Simulation summary

Crystal, Space group, Method, Result
MgZn2WN4, "I-42m, #121", PET-MAD-S 1.6 (machine-learned potential), polycrystalline shear modulus in the Voigt-Reuss-Hill approximation 68.29 GPa; Hill-averaged Young's modulus 176.7 GPa; C11 207.7 GPa; C12 109.4 GPa; C13 115.6 GPa; C33 191.4 GPa
ZrFeNiSi2, "I-4m2, #119", DFT (r2SCAN), volume 13.5 Å³ per atom